Calculations on tetragonal CuIn<sub>3</sub>P<sub>2</sub>Te<sub>2</sub> [No. 115] with r²SCAN yield a formation energy of -0.36 eV/atom.

Calculations on monoclinic Bi<sub>2</sub>(SeO<sub>3</sub>)<sub>3</sub> [No. 14] with r²SCAN yield a formation energy of -1.05 eV/atom. Measurements on Bi2(SeO3)3 (phase not stated) find a formation enthalpy of -1403.2 kJ/mol (298.15 K, mean of two calorimetric determinations, calorimetry).

With r2SCAN+rVV10, we obtain for monoclinic Mg<sub>2</sub>CdS<sub>3</sub> [No. 9] a formation energy of -1.36 eV/atom.

Calculations on orthorhombic Mg<sub>3</sub>AuCd<sub>2</sub> [No. 65] with r²SCAN yield a formation energy of -0.28 eV/atom.